Simulation summary

1. CoAl<sub>2</sub> intermetallic [#225]: PBEsol (remark: without LO-TO splitting) maximum zone-center phonon frequency (no LO-TO splitting) 332 cm^-1
2. ordered InAs<sub>0.25</sub>P<sub>0.25</sub>Sb<sub>0.5</sub> [#82], +1% uniaxial strain parallel to [001]: MACE-MPA-0+D3(BJ) (machine-learned potential) (remark: without LO-TO splitting) maximum zone-center phonon frequency (no LO-TO splitting) 310 cm^-1
3. K<sub>3</sub>In<sub>2</sub>Br<sub>5</sub> (potassium indium bromide) [#139], sheared by +1.12% between the [110] and [001] axes: PET-OMat-S (machine-learned potential) (remark: without LO-TO splitting) maximum zone-center phonon frequency (no LO-TO splitting) 127 cm^-1
4. Au<sub>2</sub>Ca<sub>2</sub>SeTeF<sub>2</sub> [#99]: HISS (remark: without LO-TO splitting) maximum zone-center phonon frequency (no LO-TO splitting) 293 cm^-1